According to MS-B86bl, a Cr<sub>V</sub> center (8-fold site) in MgV<sub>4</sub>O<sub>10</sub> (space group Amm2) (12.5% Cr doping) has an average DOS within approximately ±0.4 eV of the Fermi level of 0.168 states/eV per atom, a spin polarisation of the electronic states near the Fermi level of 86.99 %, a net magnetic moment of the simulation cell (spin only) of 5 μB and a maximum spin magnetic moment on a single atom of 1.176 μB.

At the PBEsol level, a Ga<sub>Si</sub> center in La<sub>5</sub>Si<sub>2</sub>Sb (space group Fmmm) (1/8 substitution) shows a substitutional energy of 0.4 eV.

At the r2SCAN level, ordered Ba<sub>0.8</sub>Sr<sub>0.2</sub>Te (space group R-3m) shows a lattice parameter a of 4.943 Å and a lattice constant c of 60.59 Å.

According to r²SCAN+D3(BJ), a Fe<sub>Nb</sub> center in WNbS<sub>4</sub> (space group P-6m2) (1/4 substitution) has an average DOS within approximately ±0.4 eV of the Fermi level of 0.176 states/eV per atom.

At the PBEsol level, the (100) surface of ordered Cd<sub>0.8</sub>Hg<sub>0.2</sub>O (space group C2/m) (4.8 Å thick film) shows an IP of 4.7 eV.

At the optPBE-vdW level, Na substituting for Ca in Ca2PdZn4Si3 (space group P-4m2) (1 in 8) (remark: doubtful: it includes the strain energy of another functional's geometry) shows a substitutional energy of 1.5 eV.

According to r2SCAN, In<sub>2</sub>Al<sub>2</sub>AsSb<sub>3</sub> (space group P1) has a m<sub>h</sub>* (harmonic average over directions) of 0.128 m_0.

According to HSE06, the (10-10) surface of MgLa<sub>3</sub>Zn<sub>4</sub> (space group R-3m) (4.4 Å thick film) has an E<sub>vac</sub> − E<sub>F</sub> of 3.0 eV.